DFT results

Ni$_2$Ga$_3$ in P3m1, neutral Ni vacancy by r2SCAN meta-GGA => change of the net moment by a vacancy 0.00 μB
Ag$_2$Pt$_3$HfSe$_6$ in Cm, neutral Ag vacancy by r2SCAN meta-GGA => change of the net moment by a vacancy 0.00 μB
Ti8ON4 in P-4m2, neutral N vacancy by r2SCAN meta-GGA => change of the net moment by a vacancy 0.00 μB
Hf$_5$BN$_4$ in I4/m, neutral N vacancy by r2SCAN meta-GGA => change of the net moment by a vacancy 0.00 μB
Sr$_8$NiFe$_6$RhO$_{24}$ in Pm$\bar{3}$m, neutral O vacancy by r2SCAN meta-GGA => change of the net moment by a vacancy 0.09 μB
LiBeVO$_4$ in I$\bar{4}$, neutral O vacancy by r2SCAN meta-GGA => change of the net moment by a vacancy 0.00 μB
Sr$_4$SnO$_6$ in R$\bar{3}$c, neutral O vacancy by r2SCAN meta-GGA => change of the net moment by a vacancy 0.00 μB
Li$_2$BiSbSe$_4$ in R$\bar{3}$m, neutral Sb vacancy by r²SCAN+rVV10 => change of the net moment by a vacancy 0.00 μB
Be2TiN2 in P63/mmc, neutral N vacancy by r2SCAN meta-GGA => change of the net moment by a vacancy 1 μB
MgTiGe3O9 in R-3, neutral O vacancy by r2SCAN meta-GGA => change of the net moment by a vacancy 0.00 μB
Pb$_6$S$_5$ in C2/m, neutral S vacancy by r²SCAN+rVV10 => change of the net moment by a vacancy 0.00 μB
K4Ta2Se9 in P-1, neutral Ta vacancy by r2SCAN meta-GGA => change of the net moment by a vacancy 1 μB
AgIn3Te2Se3 in P1, neutral Ag vacancy by r²SCAN+rVV10 => change of the net moment by a vacancy 0.00 μB
Ba$_2$Mg$_2$As$_2$Se in R$\bar{3}$m, neutral Se vacancy by r2SCAN meta-GGA => change of the net moment by a vacancy 0.92 μB
RhCu9Al8 in P2/c, neutral Cu vacancy by r2SCAN meta-GGA => change of the net moment by a vacancy 0.00 μB
PdPt$_3$Sc$_4$O$_{14}$ in Pmna, neutral O vacancy by r2SCAN meta-GGA => change of the net moment by a vacancy 0.00 μB
RbNaCuP in Pmmn, neutral Cu vacancy by r2SCAN meta-GGA => change of the net moment by a vacancy 1 μB
Na$_9$Ni$_5$Sn$_5$O$_{19}$ in P1, neutral Sn vacancy by r²SCAN+U => change of the net moment by a vacancy 0.00 μB
Li3Ca2AlAs2Se2 in P2/m, neutral Se vacancy by r²SCAN+rVV10 => change of the net moment by a vacancy 0.00 μB
wakefieldite (yttrium vanadate), neutral O vacancy by r²SCAN+rVV10 => change of the net moment by a vacancy 0.00 μB
Ca9Bi2Te6 in P21/c, neutral Te vacancy by r²SCAN+rVV10 => change of the net moment by a vacancy 0.00 μB
CaPtIn$_2$ in Cmcm, neutral In vacancy by r2SCAN meta-GGA => change of the net moment by a vacancy 0.00 μB
YAgTe$_2$ in P$\bar{4}$2$_1$m, neutral Te vacancy by r²SCAN+rVV10 => change of the net moment by a vacancy 0.00 μB
silver indium ditelluride in I$\bar{4}$2d, neutral Ag vacancy by r2SCAN meta-GGA => change of the net moment by a vacancy 0.00 μB
CsIn2GaSb2Te2 in I-4m2, neutral In vacancy by r²SCAN+rVV10 => change of the net moment by a vacancy 0.00 μB
Mg$_9$In$_{14}$GeS$_{32}$ in R3m, neutral In vacancy by r2SCAN meta-GGA => change of the net moment by a vacancy 0.44 μB
NaCu3Mn4O12 in Im-3, neutral O vacancy by r2SCAN meta-GGA => change of the net moment by a vacancy -2 μB
Al$_{32}$SbN$_{31}$ in P$\bar{4}$3m, neutral N vacancy by r2SCAN meta-GGA => change of the net moment by a vacancy 1 μB
CaRu$_2$O$_6$ in P$\bar{3}$1m, neutral O vacancy by r2SCAN meta-GGA => change of the net moment by a vacancy 0.00 μB
NiSb2 in Pnnm, neutral Ni vacancy by r2SCAN meta-GGA => change of the net moment by a vacancy 0.00 μB
Th$_5$N$_6$F$_2$ in R$\bar{3}$m, neutral N vacancy by r2SCAN meta-GGA => change of the net moment by a vacancy 1 μB
Sc$_5$AsSe$_4$ in Immm, neutral Se vacancy by r2SCAN meta-GGA => change of the net moment by a vacancy 0.00 μB